{"formula": "gaseous Hf(NMe2)(OH)3", "case": "name: (dimethylamido)trihydroxohafnium", "xc": "binary-encounter-Bethe (BEB) theory on Hartree-Fock orbitals with an ωB97M-V threshold", "remark": "not checked against measurements; Hartree-Fock's electronic state may differ from DFT's", "total cross section for ionization by electron impact at 50 eV [Å²]": 15.4, "total cross section for ionization by electron impact at 70 eV [Å²]": 16.8, "total cross section for ionization by electron impact at 100 eV [Å²]": 16.8, "total cross section for ionization by electron impact at 200 eV [Å²]": 14.0, "total cross section for ionization by electron impact at 500 eV [Å²]": 8.47, "total cross section for ionization by electron impact at 1000 eV [Å²]": 5.21}
{"formula": "gaseous Fe(C4H6)(CO)2", "case": "name: (butadiene)dicarbonyliron", "xc": "binary-encounter-Bethe (BEB) theory on Hartree-Fock orbitals with an ωB97M-V threshold", "remark": "not checked against measurements; Hartree-Fock's electronic state may differ from DFT's; a ground state's spin is unsure", "total cross section for ionization by electron impact at 50 eV [Å²]": 14.9, "total cross section for ionization by electron impact at 70 eV [Å²]": 16.4, "total cross section for ionization by electron impact at 100 eV [Å²]": 16.6, "total cross section for ionization by electron impact at 200 eV [Å²]": 14.1, "total cross section for ionization by electron impact at 500 eV [Å²]": 8.79, "total cross section for ionization by electron impact at 1000 eV [Å²]": 5.47}
{"formula": "gaseous Ga(Me-amd)", "case": "name: (N,N'-dimethylacetamidinato)gallium", "xc": "binary-encounter-Bethe (BEB) theory on Hartree-Fock orbitals with an ωB97M-V threshold", "remark": "not checked against measurements", "total cross section for ionization by electron impact at 50 eV [Å²]": 16.2, "total cross section for ionization by electron impact at 70 eV [Å²]": 17.2, "total cross section for ionization by electron impact at 100 eV [Å²]": 16.8, "total cross section for ionization by electron impact at 200 eV [Å²]": 13.5, "total cross section for ionization by electron impact at 500 eV [Å²]": 8.14, "total cross section for ionization by electron impact at 1000 eV [Å²]": 5.03}
{"formula": "gaseous HfOI", "case": "name: iodooxohafnium", "xc": "binary-encounter-Bethe (BEB) theory on Hartree-Fock orbitals with an ωB97M-V threshold", "remark": "not checked against measurements; Hartree-Fock's electronic state may differ from DFT's", "total cross section for ionization by electron impact at 50 eV [Å²]": 10.9, "total cross section for ionization by electron impact at 70 eV [Å²]": 11.0, "total cross section for ionization by electron impact at 100 eV [Å²]": 10.3, "total cross section for ionization by electron impact at 200 eV [Å²]": 7.87, "total cross section for ionization by electron impact at 500 eV [Å²]": 4.53, "total cross section for ionization by electron impact at 1000 eV [Å²]": 2.72}